Computed values

According to r2SCAN, Li2AuP (Cmcm) has a D_calc of 6.01 g/cc, a cohesive energy (E_coh) of 3.13 eV atom⁻¹ and an electronic density of states at the Fermi level N(E_F) of 0.01 per eV per atom.